Calculated properties

Crystal & Space group & System & Method & Remark & Result \\
\hline
Si incorporated on an interfacial Al lattice site in a commensurate RuAl(110)/Ti(0001) heterostructure & - & solute coverage 1 atom per 1.26 nm², 10:18 coincidence cell, 5.3° rotation, Ti strained -2.2% and -4.2% & r2SCAN meta-GGA & this method missed its lab check; an idealized interface, with no sites tried inside the Ti; a lower structure may exist; a lower, rearranged form isn't counted; the conductor would break within itself first & Rice-Wang change in the work of separation per solute atom (negative if embrittling) (solute on the RuAl fracture surface) -0.08 eV; change in the work of separation per area (solute on the RuAl fracture surface) -0.01 J/m² \\
near-interface Ga dangling bond backed by three N, Si3N4 on the polar faces of Al0.25Ga0.75N & - & 0.6 Å into the Al0.25Ga0.75N from interface 1, the metal face, (0001), of Al0.25Ga0.75N against Si3N4, total charge 0, reaction: Ga-H → bare Ga + H on a nearby anion & RPBE + transition-state theory with a kT/h prefactor & one path at one site in one model; a route with other bond changes is lower; not checked against measurements & log10 of the zero-point-corrected forward rate per second (at 125 °C) -17.9; log10 of the zero-point-corrected forward rate per second (at 400 °C) -5.1 \\
reaction Rh(EtCp)(chd)* → Rh(cyclo[C(CHCH3)CHCHCHCH])(chd)* + H* on Rh(211) precovered with 1.1 (EtCp) per nm² & - & 1.78 nm² cell, chd: 1,3-cyclohexadiene & r²SCAN+rVV10//rev-vdW-DF2 & the same calculation in rev-vdW-DF2 missed its lab check on clean surfaces' barriers; DFT didn't follow the whole path; the slab's lower magnetic state isn't used & energy of the transition state relative to the gas-phase reactant -3.17 eV \\
Nb (niobium) & Im-3m & tungsten replacing niobium at the pure screw (1/2)⟨111⟩ dislocation, b = 1/2⟨111⟩, line direction ⟨111⟩, defect spacing of 8.5 Å along the line & DFT (PBEsol) & - & distance from W to its nearest atom (in the bulk) 2.80 Å; Löwdin charge of W (in the bulk) 0.12 e \\
Al(N(CH3)2)2I adsorbed on Al/Cu-terminated η2-CuAl(001) (axes b < c < a) & - & - & RPBE//rev-vdW-DF2 & the same calculation in rev-vdW-DF2 missed its lab check on binding energies & harmonic free energy of adsorption at 10 Pa (200 °C) 0.05 eV; harmonic free energy of adsorption at 10 Pa (300 °C) 0.38 eV; harmonic free energy of adsorption at 10 Pa (400 °C) 0.71 eV \\
bare β-Ga2O3(010) & - & intact adsorbed SiMe3Cl, coverage 0.73 per nm² & r²SCAN on r²SCAN+rVV10 geometries & the surface is metastable, as it has a lower form; at best metastable, as a reacted form is lower & shift of the vacuum level by the adsorbate (relative to the adsorbate-free surface) -1.16 eV \\
tetragonal (P42/nmc) Hf0.5Zr0.5O2 with La on 6.25% of the cation sites and H on 3.12% of the anion sites & - & stress-free, one quasi-random Hf15Zr15La2O62H2 cell & HSE06 hybrid DFT & the same calculation in r2SCAN+rVV10 missed its lab check; the tetragonal cell is distorted, and is tetragonal only on average; linear only in small fields & mean static permittivity (at fixed strain) 51.3; lowest principal static permittivity (at fixed strain) 23.4; middle principal static permittivity (at fixed strain) 54.0; highest principal static permittivity (at fixed strain) 76.4 \\
Pt2Si & I4/mmm & in shear on (011) along [100], other stresses relaxed & r2SCAN meta-GGA & - & distance between the Pt-Si neighbours that the load stretches most (at 0% shear strain) 2.471 Å; distance between the Pt-Si neighbours that the load stretches most (at 1.4% shear strain) 2.485 Å; distance between the Pt-Si neighbours that the load stretches most (at 3.5% shear strain) 2.508 Å; distance between the Pt-Si neighbours that the load stretches most (at 5.2% shear strain) 2.528 Å; distance between the Pt-Si neighbours that the load stretches most (at 6.1% shear strain) 2.538 Å; distance between the Pt-Si neighbours that the load stretches most (at 7% shear strain) 2.548 Å \\
gas-phase abstraction Ti(N(CH3)2)2Cl2 + CH3 → Ti(CH3NCH2)(N(CH3)2)Cl2 + CH4 & - & - & transition-state theory with Eckart tunneling on ωB97M-V//ωB97X-D3(BJ) & not checked against measurements & log10 of the reaction probability per collision (100 °C, high-pressure limit) -8.6; log10 of the reaction probability per collision (200 °C, high-pressure limit) -7.9; log10 of the reaction probability per collision (300 °C, high-pressure limit) -7.3; log10 of the reaction probability per collision (400 °C, high-pressure limit) -6.8 \\
reaction of AlFI2 with HI to form AlI3 and HF in the gas phase & - & - & ωB97X-D3(BJ) & - & activation entropy at 298 K and 1 bar (from separated reactants, singlet path) -150.3 J/(mol K); zero-point contribution to the activation enthalpy (from separated reactants, singlet path) -0.2 kJ/mol \\
H-Ge(111) surface with each top Ge atom singly terminated & - & etch step (*Ge)GeH(OH)2 + HF(g) → *GeH + GeHF(OH)2(g) (HF breaking the last Ge-Ge back bond), 1.25 nm² slab model & r²SCAN+rVV10 & - & length of the new Ge-H bond in the product 1.54 Å \\
PdSi (palladium monosilicide) & Pnma & isolated [100] wire in vacuum, 0.45 nm in diameter,, modeled as a periodic Pd3Si3 cell of 6 atoms & PBEsol + non-self-consistent spin-orbit coupling on rescaled r²SCAN geometries & partly reconstructed from the ideal cut & density of states at the Fermi level (broadened, with the Fermi level inside its gap) 0.0054 states/(eV atom) \\
2H-phase MoTe2 (P63/mmc) with 6.25% substitution of S for Te (dopant density 1.6×10²¹ cm⁻³) & - & bulk layered host at its undoped r2SCAN+rVV10 lattice constants, regularly spaced neutral dopants, without spin-orbit effects & TASK on r²SCAN+rVV10 geometries & not checked against measurements & shift of the valence band edge on doping (aligned at the host's cores) 0.071 eV; spectral weight kept by the valence band edge 93 %; share of the valence band edge on S 4.1 %; shift of the conduction band edge on doping (aligned at the host's cores) 0.074 eV; spectral weight kept by the conduction band edge 79 %; share of the conduction band edge on S 0.9 % \\
gas-phase ligand exchange Rh(EtCp)(chd) + Al(CH3)3 → Rh(CH3)(chd) + Al(EtCp)(CH3)2 & - & chd: 1,3-cyclohexadiene & transition-state theory with Eckart tunneling on PBE0-D3(BJ)//ωB97X-D3(BJ) & not checked against measurements; in ωB97M-V at 300 °C it's limited by the products' separation, so only an upper bound & log10 of the rate constant in cm³ molecule⁻¹ s⁻¹ (100 °C, high-pressure limit) -33.7; log10 of the rate constant in cm³ molecule⁻¹ s⁻¹ (200 °C, high-pressure limit) -28.2; log10 of the rate constant in cm³ molecule⁻¹ s⁻¹ (300 °C, high-pressure limit) -24.6; log10 of the rate constant in cm³ molecule⁻¹ s⁻¹ (400 °C, high-pressure limit) -22.1 \\
bilayer of SnSSe (Se-Sn-S from the bottom) on SnSSe (S-Sn-Se from the bottom) in AbC AcB stacking & - & stacking notation starts at the bottom, capitals mark anions & rev-vdW-DF2 with spin-orbit coupling & not checked against measurements & valence band maximum relative to the vacuum above (at Γ) -6.292 eV; share of the valence band maximum on layer 1 from the bottom 55 %; share of the valence band maximum on layer 2 from the bottom 46 %; conduction band minimum relative to the vacuum above (at M) -5.732 eV; share of the conduction band minimum on layer 1 from the bottom 37 %; share of the conduction band minimum on layer 2 from the bottom 63 % \\
hydroxylated monoclinic HfO2(-111), with 2.3 terminal OH and 2.3 bridging OH per nm² & - & C atom (bonded to 3 H and C; one of 2 alike) of intact adsorbed acetylacetone (enol), coverage 0.76 per nm² & HSE06 ΔSCF on r²SCAN+rVV10 geometries & not checked against measurements; at best metastable, as a reacted form is lower; a bond of the surface opens & core-level C 1s binding-energy shift (relative to C bonded to 3 H and C in gaseous Hacac, a mean over 2 such atoms) -1.42 eV \\
amorphous In-Ga oxide (In:Ga = 1:5) & - & Ga atom (bonded to 5 O; 2.52 Å from the defect) at interstitial H (charge +1; as a hydroxyl; nearest metals Ga at 2.4 Å, Ga at 2.5 Å, Ga at 2.9 Å, In at 3.0 Å and Ga at 3.1 Å) & r2SCAN meta-GGA & not checked against measurements; a learned potential made the glass; includes a lasting rearrangement of the glass; without the cell's charged background, about 0.2 eV higher per unit of positive charge; with the core hole its sign may differ & initial-state Ga 1s binding-energy shift (relative to its element's mean in the defect-free film) 0.01 eV; initial-state Ga 1s binding-energy shift (relative to the same atom without the defect) 0.21 eV \\
bare TiN(100) & - & surface Ti atom (bonded to 5 N, and to C of the adsorbate; 0.1 Å below the adsorbate-free surface's top heavy atom) beside the adsorbed product of the step W(CO)6 → W(CO)5* + CO*, coverage 0.86 per nm² & r²SCAN ΔSCF on r²SCAN+rVV10 geometries & its lab check passed, but had no case like this; the program warned about the relaxation's electronic state; its calibration, in a metal, may not carry over; the product may have lower forms & core-level Ti 2p3/2 binding energy (from the Fermi level, calibrated to one measured line) 454.64 eV \\
clean AlN(000-1) with a 2×2 Al-adatom reconstruction & - & reaction AsH3(g) → AsH2* + H* (dissociative adsorption; AsH2 goes to the Al adatom and H to the N rest atom) at an adatom and the nearest rest atom (bare Al and bare N), lateral cell area of 1.00 nm² & r²SCAN+rVV10 & - & length of the new As-Al bond in the product 2.43 Å; length of the new H-N bond in the product 1.02 Å \\
individual Ni atom on the (0001) surface of Zr & - & - & RPBE & the same calculation in r2SCAN+rVV10 missed its lab check on metal adatoms; the adatom is metastable, as it's lower once it enters or rearranges the surface; the program warned about an electronic state; the slab's magnetism may be an artefact & adsorption energy from the free atom (negative if bound) -4.421 eV \\
amorphous In-Ga-Zn-O (In:Ga:Zn = 1:2:1) & - & O atom (bonded to 1 In and 2 Ga at 1.82 to 2.28 Å), defect-free quenched configuration #6 & r²SCAN with semicore states & such values missed their lab check; a learned potential made the glass & quadrupole coupling C_Q of ¹⁷O 4.35 MHz \\
otherwise clean InN(10-10) & - & reaction C2H5* + H* → C2H6(g) (recombinative desorption) at two bonded surface atoms (In-C2H5 and N-H), 1.61 nm² cell & RPBE//r²SCAN+rVV10 & r2SCAN+rVV10 missed its lab check on barriers & activation barrier 2.32 eV; reverse barrier (from the adsorbed products) 1.17 eV \\
gaseous WO2Me2 & - & name: dimethyldioxotungsten & binary-encounter-Bethe (BEB) theory on G0W0 levels//ωB97X-D3(BJ) & not checked against measurements & total electron-impact ionization cross section at 100 eV 13.8 Å²; total electron-impact ionization cross section at 200 eV 11.3 Å²; total electron-impact ionization cross section at 500 eV 6.84 Å²; total electron-impact ionization cross section at 1000 eV 4.19 Å² \\
interstitial H in amorphous In2O3 (in cells of 150 atoms) & - & q = +1, H attached to an O that binds In at 2.18 Å, 2.31 Å and 2.35 Å, with the second-nearest O 2.03 Å from H & r2SCAN meta-GGA & a learned potential made the glass; this method's wavenumbers just missed their lab check & harmonic O-H stretch wavenumber 3506 cm-1; O-H bond length 0.978 Å; Bader charge of H 0.59 e \\